First-principles data

Bi4Se3Te3 (space group #160), +2.4% uniaxial deformation along [11-20] by HSE06+D3 -> calculated min. direct gap 0.566 eV, strain energy per atom 3.398 meV per atom, uniaxial stress σ (positive in tension) 1.431 GPa